{"formula": "K4Li4Se3Te", "sg": "Pm, #6", "xc": "CAM-B3LYP", "remark": "doubtful: it includes the strain energy of another functional's geometry", "E_mix (ref. KLiTe and KLiSe, both Pnma) [meV per atom]": 9.709}